Compound, Space group, System, Theory, Result
Pt5Ga, P2/m, -, PET-OMat-S (machine-learned potential), highest Γ-point phonon frequency of the simulation cell 195.4 cm⁻¹
GaTeH, #1, -, rVV10, highest Γ-point phonon frequency of the simulation cell 4260 cm⁻¹
Fr2MnI5Cl, #107, -, r2SCAN meta-GGA, highest Γ-point phonon frequency of the simulation cell 304.3 cm⁻¹; maximum site-projected spin moment 3.529 Bohr magnetons; enthalpy of mixing ΔH_mix from the Fm-3m end members Fr2MnCl6 and Fr2MnI6 7.323 meV per atom
SrMgZn2HF7, #38, -, HSE06 hybrid DFT, highest Γ-point phonon frequency of the simulation cell 1252 cm⁻¹
Nb2O5 (niobium pentoxide), #11, -, CHGNet 0.3.0+D3(BJ) (machine-learned potential), highest Γ-point phonon frequency of the simulation cell 915.5 cm⁻¹
NiCN2 (nickel carbodiimide), #166, biaxially strained by -1.5% in the (0001) plane, r2SCAN meta-GGA, highest Γ-point phonon frequency of the simulation cell 2157 cm⁻¹; maximum site-projected spin moment 1.505 Bohr magnetons; E_strained − E_unstrained 2.905 meV per atom; average in-plane stress (σxx + σyy)/2 (tensile > 0) -3.228 GPa
CsKNaLuF6, I-4, -, SevenNet-0+D3(BJ) (machine-learned potential), highest Γ-point phonon frequency of the simulation cell 486.6 cm⁻¹
Fr2CuAgO4 (francium copper silver oxide), #38, -, r2SCAN meta-GGA, highest Γ-point phonon frequency of the simulation cell 635.4 cm⁻¹; enthalpy of mixing ΔH_mix from the Cmcm end members FrCuO2 and FrAgO2 8.805 meV per atom